First-principles data

Calculations on hexagonal DyPd2Sn [#194] with r2SCAN yield a ρ$_{calc}$ of 10.23 g/cc, an energy relative to competing phases of -23 meV/atom and a density of states at the Fermi energy of 0.46 per eV per atom. Calculations on IrBe$_{2}$Al [Fm-3m] with r2SCAN yield a ρ$_{calc}$ of 8.99 g/cc, a cohesive energy of 5.01 eV per atom and a density of states at the Fermi energy of 0.33 per eV per atom. Calculations on Th4MoRuC4 [Cmmm] with r2SCAN yield a ρ$_{calc}$ of 10.45 g/cc, an energy relative to competing phases of 150 meV/atom, a cohesive energy of 6.89 eV per atom and a density of states at the Fermi energy of 0.45 per eV per atom. Calculations on LaIrP [P6$_{3}$/mmc] with r2SCAN yield a ρ$_{calc}$ of 9.62 g/cc, a cohesive energy of 6.11 eV per atom and a density of states at the Fermi energy of 0.806 per eV per atom. With r2SCAN, we obtain for LuTaC$_{2}$ [R-3m] a ρ$_{calc}$ of 12.68 g/cc, an energy relative to competing phases of -97 meV/atom, a cohesive energy of 7.63 eV per atom and a density of states at the Fermi energy of 0.13 per eV per atom. With r2SCAN+rVV10, we obtain for Na2TiSe3 [C2/m] a ρ$_{calc}$ of 4.15 g/cc, an energy relative to competing phases of -23 meV/atom and a cohesive energy of 3.90 eV per atom. Calculations on CuI-IV with optB86b-vdW yield a ρ$_{calc}$ of 6.00 g/cc and an energy relative to competing phases of 19 meV/atom. In experiments on CuI (F-43m), the density is 5.62 g/cm³ (288 to 298 K). With r2SCAN, we obtain for K$_{3}$Cd$_{16}$ [P4/nnc] a ρ$_{calc}$ of 6.55 g/cc, an energy relative to competing phases of -33 meV/atom, a cohesive energy of 1.16 eV per atom and a density of states at the Fermi energy of 0.36 per eV per atom. Calculations on RbTa(BO$_{3}$)$_{2}$ [R-3] with r2SCAN yield a ρ$_{calc}$ of 4.84 g/cc, an energy relative to competing phases of 11 meV/atom and a cohesive energy of 6.58 eV per atom. Calculations on CdSiP$_{2}$ [Pna2$_{1}$] with r2SCAN+rVV10 yield a ρ$_{calc}$ of 3.98 g/cc, an energy relative to competing phases of -81 meV/atom and a cohesive energy of 3.59 eV per atom. Experimentally, CdSiP2 (chalcopyrite, I-42d) has a density of 4 g/cm³. With r2SCAN+rVV10, we obtain for CsLiMoO$_{4}$ [Cm] a ρ$_{calc}$ of 3.60 g/cc, an energy relative to competing phases of -8 meV/atom and a cohesive energy of 5.17 eV per atom. With r2SCAN, we obtain for Mg$_{2}$AuGa$_{3}$ [P6$_{3}$/mmc] a ρ$_{calc}$ of 7.10 g/cc, a cohesive energy of 2.77 eV per atom and a density of states at the Fermi energy of 0.258 per eV per atom.